Relaxed structures from a DFT study of the gas-phase protolysis TaH3Cp2 + HI → TaH3CpI + CpH

They can include metastable forms and fragments. Learned potentials proposed many of the starting structures.

A free molecule (5 C, 8 H, 1 I and 1 Ta atoms, singlet), relaxed in ωB97X-D3(BJ):
15
pbc="F F F"
Ta 0.709 0.82 0.443
C -1.478 -0.048 0.064
H -2.369 0.528 0.302
C -0.806 -0.07 -1.19
H -1.095 0.487 -2.079
C 0.297 -0.963 -1.085
H 1.001 -1.206 -1.878
C 0.31 -1.486 0.236
H 1.052 -2.172 0.647
C -0.785 -0.922 0.945
H -1.027 -1.1 1.994
H 1.931 0.839 -0.81
H -0.472 2.078 0.738
H 0.466 1.959 -0.844
I 2.266 1.256 2.517

The reactants' complex (10 C, 14 H, 1 I and 1 Ta atoms, singlet), relaxed in ωB97X-D3(BJ):
26
pbc="F F F"
Ta 0.184 0.276 -0.332
C 1.709 1.471 1.081
H 2.722 1.703 0.763
C 0.561 2.296 0.892
H 0.544 3.26 0.387
C -0.549 1.655 1.507
H -1.565 2.041 1.556
C -0.109 0.415 2.029
H -0.733 -0.312 2.548
C 1.292 0.304 1.771
H 1.934 -0.523 2.07
C -0.099 -1.08 -2.282
H -0.216 -0.621 -3.261
C -1.15 -1.432 -1.392
H -2.214 -1.291 -1.57
C -0.573 -1.981 -0.221
H -1.122 -2.334 0.651
C 0.844 -2.006 -0.403
H 1.573 -2.395 0.306
C 1.136 -1.463 -1.68
H 2.122 -1.367 -2.128
H -0.002 1.497 -1.592
H 1.605 0.804 -1.187
H -1.468 0.875 -0.628
I -3.874 -0.175 0.993
H -2.551 0.381 0.126
